Calculated properties

## In₃CuP₂S₂ (001) (P-4m2, No. 115)
r2SCAN+rVV10 results
ionisation energy: 6.29 eV

## GeSi2Se6 (Fdd2), start: r²SCAN
G₀W₀@r2SCAN results
smallest direct quasiparticle gap from G0W0 on top of r2SCAN: 3.37 eV
smallest vertical gap minus band gap by single-shot GW on r2SCAN orbitals: 0.03 eV

## V₆Fe₄Mg₃O₂₄ (P-1, No. 2)
r2SCAN+U results
lowest formation energy of an A_B + B_A antisite defect pair: 0.02 eV

## Hf₂ScN₃ (0001) (P-3m1, No. 164)
the study of adsorption in HSE06 (starting from r2SCAN's structures) results
hydrogen adsorption energy calculated with the HSE06 hybrid functional: -1.46 eV

## Ag2CuAsO4 (P1)
hybrid DFT (HSE06) results
calculated VBM–CBM gap: 1.10 eV

## NiPrSb (P6₃/mmc, No. 194)
DFT (r2SCAN) results
V/N: 23.1 Å3/atom

## Ga₂Y₄O₉ (20-1) (P2₁/c, No. 14)
DFT (r2SCAN) results
H₂ adsorption energy ΔE_ads in the molecular state from r2SCAN: -0.24 eV

## Ga₈Zn₁₂Cd₃Ag₈BaS₃₂ (P1, No. 1)
r2SCANh results
calculated VBM–CBM gap: 2.67 eV

## BeCd₃Te₄ (P-43m, No. 215)
r2SCAN+rVV10 results
formation energy per atom: -0.48 eV/atom

## layered perovskite strontium orthotitanate, lanthanum at the titanium position
r2SCAN, against HSE06's band edges results
donor depth below E_c: 2.05 eV
defect acceptor level above the valence band edge: 1.47 eV
deepest defect energy level (above the VBM or below the CBM, whichever is closer): 1.47 eV

## orthorhombic TiY₂O₅
DFT (r2SCAN) results
elongation of the Wulff polyhedron: 1.11
equilibrium morphology flatness: 1.248
surface area fraction of the dominant form on the equilibrium crystal shape: 52 %
weighted surface energy of the Wulff shape: 1.06 J/m2
E_f of a 5 nm nanoparticle: -3.619 eV/atom
sphericity of the equilibrium crystal shape: 0.86

## Mo₁₂Zn₁₁PbO₄₈ (C2, No. 5)
hybrid DFT (HSE06) results
formation energy per atom: -1.77 eV/atom

## In₅Pd₇ (C2/m, No. 12)
DFT (r2SCAN) results
V/N: 17.8 Å3/atom

## BeTa (001) (Cmcm, No. 63)
DFT (PBEsol) results
surface energy σ: 3.09 J/m2

## Cs2NaAsBr6 (Fm-3m)
r2SCAN+rVV10 results
V/N: 33.2 Å3/atom

## AuLa₄Te₃ (Cmmm, No. 65)
r2SCAN+rVV10 results
formation energy per atom: -1.58 eV/atom